At the HSE06 on r2SCAN geometries level, an O atom (bonded to 2 In and 1 Zn; 3.53 Å from the defect) at an O vacancy (charge +2; the missing O was bonded to 1 In, 1 Ga and 1 Zn; nearest metals Ga at 2.1 Å, Zn at 2.1 Å, In at 2.5 Å, Ga at 3.0 Å and Zn at 3.4 Å) in amorphous InGaZnO4 (remark: such values missed their lab check; a learned potential made the glass) shows a ¹⁷O NMR quadrupolar coupling parameter C_Q of 5.34 MHz.